First-principles data

CuInLaMg in F4̄3m, No. 216 was studied in r2SCAN, where its number of 5s electrons per indium atom in filled states equals 1.3, its EF-referenced center of mass of the occupied In 5s partial DOS equals -5.64 eV, its number of 5p electrons per indium atom in filled states equals 2.5 and its EF-referenced center of mass of the occupied In 5p partial DOS equals -1.96 eV.

Ti4V2Si3C3 in C2/c was studied in r2SCAN, where its average volume per atom equals 12.2 Å³ per atom.